Simulation summary

MgAgCu (Imma), +2% uniaxial strain along [010]; AM05; average DOS within approximately ±0.2 eV of the Fermi level: 0.378 states/eV per atom
As3Se2S (P-3m1), at 15 GPa; GGA-PBEsol; average DOS within approximately ±0.2 eV of the Fermi level: 0.434 states/eV per atom
hexagonal WNbSe2Te2 (P-6m2, #187); PBE+D3(BJ); average DOS within approximately ±0.2 eV of the Fermi level: 0.799 states/eV per atom
tetragonal CaHfCd6 (P4/mmm, #123), under uniaxial strain of +1.6% in the [100] direction; RPBE; average DOS within approximately ±0.2 eV of the Fermi level: 0.604 states/eV per atom
VOBr, sheet, +4% biaxial strain in its plane; GGA-PBEsol; average DOS within approximately ±0.2 eV of the Fermi level: 0.800 states/eV per atom; electron spin polarization in an energy window around E_F: 97.75 %; maximum spin magnetic moment on a single atom: 1.533 Bohr magnetons; strain energy per atom: 33.61 meV/atom; avg. in-plane σ_2D (tension > 0): 5.955 N/m
trigonal Pt2Al3 (P-3m1, #164), P = 16 GPa; revTPSS; average DOS within approximately ±0.2 eV of the Fermi level: 0.165 states/eV per atom
rhombohedral LaTiSc2O6 (R32, #155); GGA-PBEsol; average DOS within approximately ±0.2 eV of the Fermi level: 0.443 states/eV per atom; electron spin polarization in an energy window around E_F: 100 %; maximum spin magnetic moment on a single atom: 0.846 Bohr magnetons
trigonal TiMoN2 (P-3m1, #164); r²SCAN (remark: doubtful); average DOS within approximately ±0.2 eV of the Fermi level: 0.253 states/eV per atom
rhombohedral Bi (R-3m, #166), (0001) biaxial strain, ε = -1.5%; vdW-DF; average DOS within approximately ±0.2 eV of the Fermi level: 0.117 states/eV per atom; strain energy per atom: 2.813 meV/atom; direction-averaged in-plane stress σ_ip (positive for tension): -0.715 GPa
Hf4CrN5 (I4/m), -3% biaxial strain in the (001) plane, other dimensions held; GGA-PBE; average DOS within approximately ±0.2 eV of the Fermi level: 0.361 states/eV per atom; electron spin polarization in an energy window around E_F: 16.06 %; maximum spin magnetic moment on a single atom: 2.588 Bohr magnetons
VSnS2Se2, two-dimensional crystal, in-plane uniaxial ε = +0.75%, ⊥ shortest lattice translation; GGA-PBE; average DOS within approximately ±0.2 eV of the Fermi level: 0.506 states/eV per atom; electron spin polarization in an energy window around E_F: 60.52 %; maximum spin magnetic moment on a single atom: 0.916 Bohr magnetons; strain energy per atom: 0.333 meV/atom; 2D uniaxial stress σ (positive in tension): 0.471 N/m
hexagonal Ti2PBr (P-6m2, #187), (0001) biaxial strain, ε = +1%; AM05; average DOS within approximately ±0.2 eV of the Fermi level: 0.696 states/eV per atom; avg. Fermi velocity v_F: 2.090 10⁵ m/s
rhombohedral Li2MgSnGe2 (R3m, #160), (0001) biaxial strain, ε = +0.8%; optB88-vdW; average DOS within approximately ±0.2 eV of the Fermi level: 0.162 states/eV per atom
orthorhombic VGeSi (F222, #22); LDA; average DOS within approximately ±0.2 eV of the Fermi level: 0.590 states/eV per atom
monoclinic NbMoCN (C2, #5), (001) biaxial strain, ε = -3%; GGA-PBE; average DOS within approximately ±0.2 eV of the Fermi level: 0.170 states/eV per atom
Co3Au (Pm-3m); AM05; average DOS within approximately ±0.2 eV of the Fermi level: 1.138 states/eV per atom; avg. Fermi velocity v_F: 3.255 10⁵ m/s; electron spin polarization in an energy window around E_F: -76.44 %; arithmetic mean of the Voigt and Reuss shear moduli: 94.11 GPa; E_VRH: 243.9 GPa; elastic tensor component C11: 271.3 GPa